Calculated properties

DFT (PBEsol) predicts that Cs3AuCl2 (I4/mmm, no. 139) has a direction-averaged hole mass m_h (harmonic mean) of 0.649 m_0, a Voigt–Reuss–Hill shear modulus of 5.92 GPa, an isotropic Young's modulus in the Voigt–Reuss–Hill (VRH) scheme of 15.40 GPa, a c11 of 20.31 GPa and a c12 of 14.32 GPa.